Crystal  System  Method  Remark  ¹⁷O quadrupole coupling C_Q (eQV_zz/h) [MHz]  η_Q
low-density amorphous InGaZnO4 (4.75 g/cm³)  O atom (bonded to 2 Ga and 1 Zn; 3.52 Å from the defect) at an O vacancy (charge +2; the missing O was bonded to 1 In, 1 Ga and 1 Zn; nearest metals In at 2.4 Å, Zn at 2.5 Å, Ga at 3.0 Å, Ga at 3.4 Å and Zn at 3.8 Å)  r2SCAN meta-GGA  such values missed their lab check; a learned potential made the glass; includes a lasting rearrangement of the glass  5.93  0.31